Computed values

compound	symmetry	system	theory	remark	result
NaH	Fm-3m	-	DFT-HSE06	or more	minimum same-k energy spacing between the topmost valence band and the next near the valence band maximum in HSE06 3.00 eV
kesterite CuZn2InS4	-	carriers: holes	DFT-HSE06	-	minimum same-k energy spacing between the topmost valence band and the next near the valence band maximum in HSE06 0.01 eV
CsAgTe	C2/m, No. 12	carriers: both	DFT-HSE06	-	minimum same-k energy spacing between the topmost valence band and the next near the valence band maximum in HSE06 0.35 eV; averaged effective mass of the heavier carrier type with the HSE06 hybrid functional 0.52 m_0
Ca3PbS4	I4/mmm, No. 139	carriers: both	DFT-HSE06	-	minimum same-k energy spacing between the topmost valence band and the next near the valence band maximum in HSE06 1.86 eV